Calculated properties

| crystal | case | method | hydrostatic strain-induced shift in formation energy for charge state q = 0 at ΔV/V = -1.5% [meV] | hydrostatic strain-induced shift in formation energy for charge state q = 0 at ΔV/V = +1.5% [meV] | change in defect formation energy at +2% biaxial strain in the (001) plane, most favorable orientation, charge state 0 [meV] | ΔE_form (-1% strain, uniaxial stress ∥ [110], q = 0, most stable orientation) [meV] | ΔE_form (+1% strain, uniaxial stress ∥ [110], q = 0, most stable orientation) [meV] |
|---|---|---|---|---|---|---|---|
| GaAs | vacancy–H defect pair (Va_As–Hᵢ), global-minimum configuration found for each charge state | HSE06 | -70 | 53 | -42 | -143 | -27 |